r²SCAN+rVV10 gives a freestanding Hf0.5Zr0.5O2 membrane with (101) faces and 8 cation layers, derived from the polar oIII polymorph (Pca2_1) (alternating hafnium and zirconium planes, polar along c, strained -3% in both in-plane directions, both faces bare) (remark: not checked against measurements) an energy of the corresponding bulk at the same strain with respect to unstrained monoclinic (P21/c) bulk of 117.9 meV per cation.